DFT results

compound	space group	functional	states at the Fermi level per eV per atom of its element (Ti 3d)	states at the Fermi level per eV per atom of its element (Rh 4d)	states at the Fermi level per eV per atom of its element (Al 3p)
tetragonal Al3RhTi12	P4/mmm, tetragonal	r²SCAN	1.19	0.50	0.14